Simulation summary

With HSE, we obtain for the complex formed by a vanadium atom occupying a Si lattice site and the C self-interstitial in 4H-carborundum (4H polytype, charge +2, spin 1/2, on the quasi-cubic site of Si, about Cs symmetry, nucleus: C with 2 C at 1.44 to 1.46 Å and 1 V at 1.78 Å, part of the defect, 1.78 Å from the atom with the most spin) an A(¹³C) principal value (smallest in magnitude) of -1.03 MHz, a principal ¹³C hyperfine coupling constant of intermediate magnitude of 3.83 MHz, an A(¹³C) principal value (largest in magnitude) of 57.6 MHz and a core-polarization correction to the ¹³C Fermi-contact hyperfine coupling of -20.8 MHz.
With HSE, we obtain for the complex formed by a substitutional B atom and the C self-interstitial in diamond (carbon) (charge 0, spin 1/2, about Cs symmetry, nucleus: C with 4 C at 1.35 to 1.54 Å, 1.35 Å from the atom with the most spin) an A(¹³C) principal value (smallest in magnitude) of -20.7 MHz, a principal ¹³C hyperfine coupling constant of intermediate magnitude of -25.1 MHz, an A(¹³C) principal value (largest in magnitude) of -28.8 MHz and a core-polarization correction to the ¹³C Fermi-contact hyperfine coupling of 3.51 MHz.